Simulation summary

1. intermetallic CoAl [No. 12]: DFT (r2SCAN) mean density of states in a window of roughly ±0.4 eV centred on EF 0.588 states/eV per atom, spin polarisation near the Fermi level -30.56 %, highest spin magnetic moment among all atomic sites 0.919 Bohr magnetons
2. TiV3O8 [P2/m]: DFT (PBE) mean density of states in a window of roughly ±0.4 eV centred on EF 0.460 states/eV per atom, spin polarisation near the Fermi level 89.51 %, highest spin magnetic moment among all atomic sites 0.945 Bohr magnetons
3. VNbC2 [P-6]: DFT (LDA) mean density of states in a window of roughly ±0.4 eV centred on EF 0.535 states/eV per atom
4. C3 Hf2 N1 Ti2 [No. 160]: LAK mean density of states in a window of roughly ±0.4 eV centred on EF 0.168 states/eV per atom
5. intermetallic EuAg4Au [No. 65]: DFT (PBEsol) (remark: doubtful) mean density of states in a window of roughly ±0.4 eV centred on EF 1.042 states/eV per atom, spin polarisation near the Fermi level 59.71 %
6. C3 Hf1 N5 Zr7 [No. 8]: DFT (PBEsol) mean density of states in a window of roughly ±0.4 eV centred on EF 0.264 states/eV per atom, mixing energy relative to HfZr7N8 and HfZr7C8 in the C2/m structure -39.56 meV per atom
7. Ga2 P1 Sb1 [No. 156]: DFT (PBEsol) mean density of states in a window of roughly ±0.4 eV centred on EF 0.087 states/eV per atom
8. NbTaCo6 [P4/mmm]: DFT (PBEsol) mean density of states in a window of roughly ±0.4 eV centred on EF 1.058 states/eV per atom
9. TaIrCo2 [P4/mmm], Pd substituting for Ir, 1 in 8: DFT (PBE) mean density of states in a window of roughly ±0.4 eV centred on EF 0.883 states/eV per atom
10. intermetallic MoCuAl4 [No. 139]: DFT (r2SCAN) mean density of states in a window of roughly ±0.4 eV centred on EF 0.158 states/eV per atom
11. TaSTe [I-4m2]: DFT (r2SCAN) (remark: doubtful) mean density of states in a window of roughly ±0.4 eV centred on EF 0.636 states/eV per atom
12. In1 S2 Se2 Ta1 [No. 14]: revPBE (remark: doubtful: the average over energy may be far from the value at the Fermi level itself, and can even change the other way) mean density of states in a window of roughly ±0.4 eV centred on EF 0.326 states/eV per atom
13. platinum indium arsenide (Pt5InAs) [No. 123]: vdW-DF-cx mean density of states in a window of roughly ±0.4 eV centred on EF 0.253 states/eV per atom
14. vanadium bismuth antimonide (V6Bi3Sb) [No. 160]: MS2 mean density of states in a window of roughly ±0.4 eV centred on EF 0.818 states/eV per atom
15. molybdenum gallium antimonide (Mo6GaSb) [No. 200]: DFT (PBEsol) mean density of states in a window of roughly ±0.4 eV centred on EF 0.531 states/eV per atom
16. intermetallic Ti2TaWCo8 [No. 156]: vdW-DF-C09 mean density of states in a window of roughly ±0.4 eV centred on EF 1.498 states/eV per atom, spin polarisation near the Fermi level -6.45 %, highest spin magnetic moment among all atomic sites 0.697 Bohr magnetons
17. hafnium cobalt germanide (Hf4Co7Ge6) [No. 229], neutral missing Hf atom (v_Hf), 34-atom supercell: LAK mean density of states in a window of roughly ±0.4 eV centred on EF 0.381 states/eV per atom
18. fcc Ti, neutral H interstitial defect (H_i), 27-atom supercell: DFT (PBE) mean density of states in a window of roughly ±0.4 eV centred on EF 1.564 states/eV per atom
19. TiNbAl6 [C2/m]: DFT (PBE) mean density of states in a window of roughly ±0.4 eV centred on EF 0.317 states/eV per atom
20. MnPd2Li [Fm-3m], neutral Li vacancy, 32-atom cell: DFT (PBEsol) mean density of states in a window of roughly ±0.4 eV centred on EF 0.337 states/eV per atom, spin polarisation near the Fermi level -4.47 %, highest spin magnetic moment among all atomic sites 3.777 Bohr magnetons
21. cadmium tin selenide (Cd2SnSe3) [No. 164], Ga substituting for Sn (Ga_Sn), site fraction 1/4: r2SCAN+SOC mean density of states in a window of roughly ±0.4 eV centred on EF 0.144 states/eV per atom
22. intermetallic CsK [No. 221]: DFT (LDA) mean density of states in a window of roughly ±0.4 eV centred on EF 0.979 states/eV per atom
23. calcium palladium oxide (CaPd3O4) [No. 223], H substituting for O (H_O), site fraction 1/16: DFT (PBEsol) mean density of states in a window of roughly ±0.4 eV centred on EF 0.263 states/eV per atom
24. Se2 Te2 V1 W1 [No. 187], neutral native Se interstitial (Se_i), 24-atom supercell: DFT (r2SCAN) mean density of states in a window of roughly ±0.4 eV centred on EF 0.311 states/eV per atom, spin polarisation near the Fermi level -2.74 %, net μ_spin per cell 1.995 Bohr magnetons, highest spin magnetic moment among all atomic sites 1.227 Bohr magnetons
25. intermetallic AuAgZn2 [No. 225], neutral missing Zn atom (v_Zn), 32-atom supercell: DFT (PBEsol) mean density of states in a window of roughly ±0.4 eV centred on EF 0.258 states/eV per atom
26. C3 Ge3 Pb1 Si5 [No. 8]: DFT (LDA) mean density of states in a window of roughly ±0.4 eV centred on EF 0.174 states/eV per atom
27. Lu2FeAl3 [R-3m], neutral Lu vacancy, 24-atom cell: DFT (PBE) mean density of states in a window of roughly ±0.4 eV centred on EF 0.775 states/eV per atom, spin polarisation near the Fermi level -17.68 %, highest spin magnetic moment among all atomic sites 2.080 Bohr magnetons
28. C1 N1 Ti2 [No. 164], Hf substituting for Ti (Hf_Ti), doped with 25% hafnium: DFT (r2SCAN) mean density of states in a window of roughly ±0.4 eV centred on EF 0.311 states/eV per atom
29. intermetallic SrCd [No. 221], In substituting for Cd (In_Cd), doped with 25% indium: WC+SOC mean density of states in a window of roughly ±0.4 eV centred on EF 0.653 states/eV per atom
30. tungsten tantalum telluride (WTaTe4) [No. 187], Fe substituting for Ta (Fe_Ta), site fraction 1/4: rev-vdW-DF2 (remark: doubtful) mean density of states in a window of roughly ±0.4 eV centred on EF 0.231 states/eV per atom
31. Ag2 S3 Ta2 Te3 [No. 38], Zn substituting for Ag (Zn_Ag), site fraction 1/6: DFT (r2SCAN) mean density of states in a window of roughly ±0.4 eV centred on EF 0.172 states/eV per atom
32. intermetallic TiPdCdZn [No. 25], Al substituting for Zn (Al_Zn), doped with 25% aluminum: DFT (PBEsol) mean density of states in a window of roughly ±0.4 eV centred on EF 0.733 states/eV per atom